Calculated properties

RhSi (rhodium silicide) (Pnma), Zn in solid solution, rich limits from the elemental reference phases or the onset of spontaneous vacancy formation, neglecting secondary compound phases by optB86b-vdW on r2SCAN geometries (remark: the same calculation in r2SCAN missed its lab check) → activation energy for Si-vacancy-mediated diffusion at equilibrium under Rh-rich conditions, referenced to the most stable site 2.11 eV, activation energy for Si-vacancy-mediated diffusion at equilibrium under Si-rich conditions, referenced to the most stable site 4.68 eV
Ta (tantalum) (Im-3m), random substitution of tantalum by rhenium, 3.0 defects per 100 lattice sites by r2SCAN on PBEsol geometries → approximate Ta share of the projected DOS at the Fermi level 99 %, approximate Re share of the projected DOS at the Fermi level 1 %
OH-terminated bixbyite In2O3(111) with a bridging OH density of 3.4 nm⁻², C atom (in C2H6Ga; bonded to 3 H and Ga; C-Ga 1.97 Å) of the adsorbed product of the step O-H* + GaMe3 → O-GaMe2* + CH4, 0.56 nm⁻² coverage by HSE06 ΔSCF on r2SCAN+rVV10 geometries (remark: not checked against measurements; the product may have lower forms) → shift in carbon 1s binding energy from that of carbon bonded to 3 H and Ga in trimethylgallium vapour -1.33 eV
monoclinic gallium oxide, Sr dopant on a Ga site, 1×10²⁰ defects per cm³ on octahedral gallium sites, each of charge -1, ignoring scattering by free electrons and holes, mean over crystal directions by PBEsol (partly with r2SCAN force constants) + T-matrix and Boltzmann transport (remark: the same calculation in r2SCAN missed its lab check on dopants that give free carriers; the defect's scattering is probably a little low; probably a little high, from the phonon mesh) → phonon thermal conductivity degradation (T = 300 K) 25 %, excess thermal resistivity at 300 K 19 m K/kW
ordered Hf0.5Zr0.5O2 (Pc), defect pair of a La dopant on a Zr site and an Y dopant on a Hf site, ordered phase of the alloy, minimum-energy defect configuration at each q by hybrid DFT (HSE06) (remark: the pair may not be bound; not checked against measurements) → transition level ε(0/2−) measured from the VBM 1.09 eV, pressure coefficient of ε(0/-2) − E_V 2 meV/GPa, d[E_C − ε(0/-2)]/dP 8 meV/GPa
WS2 (tungsten disulfide), knocked-on tungsten atom, 2H polytype, 6-fold S-coordinated, 150-atom supercell at 0 K, r2SCAN+rVV10 lattice constants, recoil along [-1 0.5 0.5 0.29], 24° from the nearest bond direction, impact parameter 1.0 Å to the S atom 2.2 Å ahead, single trajectory at a 20.6 eV recoil by r2SCAN molecular dynamics → t(E_pot,max) 130.9 fs, PKA displacement magnitude Δr at maximum E_pot 2.86 Å, shortest S-S interatomic distance in the supercell during the trajectory 2.26 Å, d_min(S–W) reached in the cell 1.79 Å, shortest W-W interatomic distance in the supercell during the trajectory 2.27 Å
a Si dangling bond (backed by three O) near the interface of SiO2 on Si0.5Ge0.5(001) strained to Si, 3.6 Å into the amorphous SiO2 from interface 2, total charge 0, reaction: Si-H + NH3 → Si-NH2 + H2 by DFT (r2SCAN) (remark: one path at one site in one model; the reactants have a lower arrangement; not checked against measurements) → E(initial) w.r.t. isolated passivated site (q = 0) + gas-phase NH3 0.00 eV
o-hafnium oxide (Pca21), defect pair of a F dopant on an O site and a F dopant on an O site, charge +1, spin 1/2, on the O site with 3 Hf at a mean 2.10 Å and the O site with 3 Hf at a mean 2.10 Å, about C1 symmetry, nucleus: Hf with 7 O at 2.07 to 2.25 Å, 3.18 Å from the atom with the most spin by hybrid DFT (HSE06) (remark: hardly checked against measurements for such a metal; this charge is never the stable one; the electron may be partly the host's own; the orbital term is left out, and may be large; the isotropic part lacks core polarization) → ¹⁷⁷Hf principal hyperfine coupling constant (smallest in magnitude) 7.41 MHz, intermediate-magnitude principal value of the ¹⁷⁷Hf hyperfine tensor -14.3 MHz, principal component of A(¹⁷⁷Hf) with the largest absolute value -18.6 MHz